Calculations on CdZnSeTe in Pm ((001) in-plane biaxial strain of -1%) with PBEsol+D3 yield a computed bandgap energy of 0.6 eV. Calculations on HgSnS2 in P-6m2 (on the lattice of CdSnS2) with rev-vdW-DF2 yield an average nearest-neighbour interatomic distance of 2.574 Å and a mean distance between the mercury site and the 3 closest atoms of 2.448 Å. With PW91, we obtain for HfTiSiGe in Pmm2 a density of states within about 0.2 eV of the Fermi energy of 0.510 states/eV per atom. With PBEsol, we obtain for FeCo2NiB4 in Pm (+2% biaxial strain in the (010) plane) a density of states within about 0.2 eV of the Fermi energy of 0.340 states/eV per atom.